Task: estimate the r2SCAN meta-GGA result for Mo on the W site next to C on the S site in 2H-tungsten disulphide [P63/mmc, No. 194] (2H polytype, experimental lattice constants, charge state 0).
Answer: QTAIM charge of a single S atom 2.3 Å away from the defect centre -0.62 e, mean Bader charge per atom for 2 W atoms lying 2.4 Å from the defect center 1.46 e, mean Bader charge per atom for 2 S atoms lying 2.6 Å from the defect center -0.67 e, mean Bader charge per atom for 2 S atoms lying 3.2 Å from the defect center -0.68 e, mean Bader charge per atom for 2 W atoms lying 3.3 Å from the defect center 1.38 e and QTAIM charge of a single S atom 3.4 Å away from the defect centre -0.69 e

Q: What does r2SCAN with a full core hole give for an O atom (neighbours Ga at 1.91 Å (which has 5 O), In at 2.08 Å (5 O), In at 2.12 Å (6 O)) in amorphous 3:2:1 indium-gallium-zinc oxide (melt-quench model no. 3, without defects, 1 eV smearing, energy calibration from the experimental ZnO peak position) (remark: such values missed their lab check; a learned potential made the glass)?
A: The O K-edge onset energy (σ = 0.25 Mb) is 531.65 eV, the centroid energy of the O K-edge absorption spectrum between 528 and 548 eV is 538.69 eV, the oxygen K-edge absorption peak energy (1st of 3 peaks) is 533.6 eV, the energy of the 2nd of 3 maxima in the oxygen K-edge X-ray absorption spectrum is 539.6 eV and the photon energy at the 3rd of 3 O K-edge absorption maxima is 546.5 eV.